crystal	system	functional	highest power factor normalised by the relaxation time at room temperature [×10¹⁰ W/(m K² s)]	highest power factor normalised by the relaxation time at 600 K [×10¹⁰ W/(m K² s)]	highest power factor normalised by the relaxation time at 900 K [×10¹⁰ W/(m K² s)]
2H-molybdenum diselenide	mobile electrons	HSE06+SOC	33	75	100